{"formula": "HfNbSi", "sg": "Ima2", "case": "on the lattice of HfWSi", "xc": "OFR2", "density of electronic states g(E) within roughly 0.2 eV on either side of the Fermi level [states/eV per atom]": 0.547}
{"formula": "ordered Ba₀.₅Ca₀.₅Te", "sg": "P6₃/mmc", "xc": "PBEsol+D3(BJ)", "calculated bandgap [eV]": 1.33}
{"formula": "CuPtW", "sg": "P4/nmm", "case": "+2% (110) biaxial strain, out-of-plane dimension fixed", "xc": "DFT-PBEsol", "remark": "without LO-TO splitting", "maximum zone-center phonon frequency (no LO-TO splitting) [cm-1]": 207}
{"formula": "InLa₃S", "sg": "Pm3̄m", "xc": "M06-SX", "calculated bandgap [eV]": 0.00}
{"formula": "Zn3SnO", "sg": "Pm-3m", "xc": "DFT (r2SCAN)", "ρ [g/cm³]": 7.035, "average nearest-neighbor distance [Å]": 2.314, "unit cell dimension a [Å]": 4.274, "mean distance between the zinc site and the 2 closest atoms [Å]": 2.137}
{"formula": "RbPN₂", "sg": "Fd3̄m", "xc": "RPA@r2SCAN", "E_f [eV atom⁻¹]": -0.52}
{"formula": "InSeF", "sg": "P6₃mc", "xc": "SCAN", "E_f [eV atom⁻¹]": -1.47}
{"formula": "Al₄ScP₅", "sg": "I4̄", "case": "constrained to the ScAl₄As₅ lattice", "xc": "B1WC", "calculated smallest valence-to-conduction band gap at the same k-point [eV]": 2.813}